C7H13ClN2O (#2) by r²SCAN+rVV10 -> nearest neighbours (H–O) 0.99 Å, nearest neighbours (H–N) 1.05 Å, nearest neighbours (C–H) 1.09 Å, nearest neighbours (C–N) 1.28 Å, nearest neighbours (C–C) 1.34 Å, nearest neighbours (H–Cl) 2.01 Å
RbOCN (#46) by r2SCAN -> nearest neighbours (C–N) 1.19 Å, nearest neighbours (C–O) 1.22 Å, nearest neighbours (Rb–O) 3.05 Å
PuBr2Cl6 (#15) by r²SCAN+rVV10 -> nearest neighbours (Br–Cl) 2.38 Å, nearest neighbours (Pu–Cl) 2.47 Å
EuSc3(BO3)4 (C2/c) by r2SCAN -> nearest neighbours (B–O) 1.37 Å, nearest neighbours (Sc–O) 2.04 Å, nearest neighbours (Eu–O) 2.40 Å
Cs2VCl4F2 (#12) by r²SCAN+U+rVV10 -> nearest neighbours (V–F) 1.78 Å, nearest neighbours (V–Cl) 2.35 Å, nearest neighbours (Cs–F) 3.24 Å
Hf4NiC2 (#63) by r2SCAN -> nearest neighbours (Hf–C) 2.26 Å, nearest neighbours (Hf–Ni) 2.52 Å
AgCo(SO4)2 (#2) by r²SCAN+U -> nearest neighbours (S–O) 1.46 Å, nearest neighbours (Co–O) 1.96 Å, nearest neighbours (Ag–O) 2.74 Å
EuOsRhSi2 (#119) by r2SCAN -> nearest neighbours (Os–Si) 2.38 Å, nearest neighbours (Rh–Si) 2.38 Å, nearest neighbours (Eu–Si) 3.23 Å